DFT results

Q: What does CHGNet 0.3.0 (machine-learned potential) give for NiCoTe2 [P-3m1] (under 20 GPa pressure)?
A: The lowest optical phonon frequency at Γ (imaginary shown as negative) is 76.22 cm-1.

Q: What does PBE give for a two-dimensional structure of V2S3Se?
A: The electronic DOS in a window of about ±0.2 eV centered on the Fermi energy is 0.708 states/eV per atom, the degree of spin polarisation around EF is -3.53 % and the largest atomic spin magnetic moment is 0.256 μB.

Q: What does PBE give for PtCoSi4 [R-3m]?
A: The formation energy from the elements is -0.4 eV/atom.

Task: estimate the PW91 result for Ge3Si3N8 [Pm].
Answer: theoretical minimum vertical band gap 3.490 eV

Q: What does LDA give for HgIr4Mn2Ge [R-3m]?
A: The electronic DOS in a window of about ±0.2 eV centered on the Fermi energy is 0.629 states/eV per atom, the degree of spin polarisation around EF is 84.11 % and the largest atomic spin magnetic moment is 3.307 μB.

Q: What does PBE give for cubic SrF2 [Fm-3m]?
A: The static dielectric constant is 8.
Experiment gives it a static permittivity of 6.48.

Q: What does r2SCAN give for L10 AlTi?
A: The average volume per atom is 16 Å3/atom.

Q: What does LDA give for ZnGeN2 [R3m] (-0.8% equibiaxial strain in (0001))?
A: The total energy per atom referenced to zero strain is 1.839 meV per atom and the avg. in-plane stress (+ = tension) is -3.177 GPa.

Task: estimate the PBE result for V3MnLi2O8 [P63mc].
Answer: largest atomic spin magnetic moment 3.646 μB

Q: What does PBEsol give for TiZr6Te2 [P-62m] (lattice fixed to that of Zr6FeTe2)?
A: The theoretical band gap is 0.0 eV.

Q: What does PBEsol give for Pb3Si5C4 [P3m1] (under 12 GPa pressure)?
A: The average volume per atom is 15 Å3/atom.

Task: estimate the PBE result for In2Zn3O6 [R3m] (remark: doubtful: it includes the strain energy of another functional's geometry).
Answer: formation energy from the elements -1.5 eV/atom